Within transition-state theory on optB88-vdW//r²SCAN+rVV10, the reaction F* + SiMe3(NMe2) → NMe2* + SiMe3F (SiMe3(NMe2) = (dimethylamino)trimethylsilane) on F-terminated amorphous HfO$_{2}$ (6.7 F nm⁻²) (10 Pa gas pressure, 1.19 nm² cell) (remark: r2SCAN+rVV10 missed its lab check on sticking probabilities; one patch of a glass that a learned potential made; the slab has a lower form) is found to have an Arrhenius E$_{a}$ of the reaction from the adsorbed state at 250 °C of 1.55 eV, a log10(k/s⁻¹) from the adsorbed state at 250 °C of -2.0, a log10 k$_{r}$ (reverse reaction, k$_{r}$ in s⁻¹) at 250 °C of 5.8 and a log10 of the reaction probability at 250 °C of -7.7. the transition state in the aqueous cleavage of the Sn-O bond of Sn(OH)2F-OSn(OH)3 (a cluster model of SnO2) by acid hydrolysis with H3O⁺ (3 further explicit waters, etchant at 1 mol/L, hydrolysis; at this point: Sn-O breaks) was studied in B3LYP-D4/C-PCM, where its interatomic distance r(Sn-O) for the bond to the departing group equals 3.292 Å and its abs(ν$_{imag}$) equals 50 1/cm. An O atom (bonded to 3 In and 1 Zn at 2.09 to 2.35 Å) in amorphous InGaZnO4 (cooled at 270 K/ps) (defect-free, quenched sample 5) was studied in LAK on r²SCAN geometries (remark: such values missed their lab check; a learned potential made the glass), where its ¹⁷O quadrupole coupling C_Q (eQV_zz/h) equals -3.25 MHz. Within PBEsol ΔSCF on r²SCAN+rVV10 geometries, a surface O atom (bonded to H and Zn, and to Ga of the adsorbate; 0.5 Å above the adsorbate-free surface's top heavy atom) beside the adsorbed product of the step O-GaEt2* + H2O → O-GaEt(OH)* + C2H6 (earlier: GaEt3 binds at O-H and loses Et as C2H6) on hydroxylated wurtzite ZnO(0001), with 5.6 bridging OH per nm² (coverage 0.92 per nm²) (remark: its lab check passed, but had no case like this; the slab has an unscreened polarization field; the slab's own field lowers the top's lines by roughly 0.2 eV against the substrate's; the product may have lower forms) is found to have an O 1s core-level binding energy (CLBE, from the surface's pre-adsorption vacuum level, aligned to one measured peak) of 534.86 eV and a ΔE$_{B}$(O 1s) relative to the substrate line of 1.34 eV. Fe in place of Li at the 180° domain wall on (11-20) in R3c LiNbO3 (the Y wall, charge +2, defect at (0.25, 0.25, 0.25) of the non-polar parent's rhombohedral cell, one defect per 82 Å² of wall) was studied in r²SCAN on r²SCAN+rVV10 geometries (remark: not checked against measurements; uncorrected for its images' field, which can attract the wall), where its migration barrier for the domain-wall step through the defect, easier direction equals 0.711 eV, its E$_{a}$ for the wall step through the defect, harder direction equals 0.786 eV, its overall activation energy for the domain wall to cross the defect, easier direction equals 0.790 eV and its largest overall uphill energy for the domain wall to get past the defect, harder of the two directions equals 0.819 eV. the gas-phase dissociative ionization e⁻ + Zn(OH) → Zn + OH⁺ + 2 e⁻ was studied in B2GP-PLYP-D3(BJ)//ωB97X-D3(BJ) (remark: not checked against measurements), where its thermochemical threshold at 0 K equals 14.73 eV. Methoxo(methyl)bis(methylcyclopentadienyl)hafnium adsorbed on a full inhibitor layer of butanal (bound by butanal → C4H7O* + ½ H2; 4.0 per nm²), less one molecule per cell, on W (110), bare (10 Pa gas pressure, 1.48 nm² cell) was studied in transition-state theory on rev-vdW-DF2//r²SCAN+rVV10 (remark: not checked against measurements; with estimated vibrations), where its log10 of the equilibrium fractional coverage by the intact molecule at 250 °C, ignoring reactions equals -6.6. An O atom (bonded to 3 In and 1 Ga at 1.84 to 2.30 Å) in amorphous In-Ga oxide (In:Ga = 1:1) (defect-free, quenched sample 1) was studied in HSE06 on r²SCAN geometries (remark: such values missed their lab check; a learned potential made the glass), where its ¹⁷O quadrupole coupling C_Q (eQV_zz/h) equals -3.02 MHz.